First-principles data

Q: What does LDA give for gamma-indium(II) selenide (+1.2% equibiaxial strain in (0001))?
A: The V/N is 28.6 Å³/atom.

Task: estimate the r2SCAN+D3(BJ)-ATM result for Ca6S5Se in C2/m (at 6 GPa).
Answer: V/N 21.4 Å³/atom

Task: estimate the LDA result for TiSnGe2Te2 in P4mm, no. 99 (uniaxial strain ε = -1.2% along [001]).
Answer: DOS within ~0.2 eV of EF 0.439 states/eV per atom, energy relative to the unstrained structure 0.757 meV per atom and σ_uniaxial (tensile > 0) -1.004 GPa

Task: estimate the PET-OMat-S (machine-learned potential) result for SnIn2CdN4 in I-42m, no. 121 (remark: without LO-TO splitting).
Answer: highest-frequency Γ mode without LO–TO splitting 594 1/cm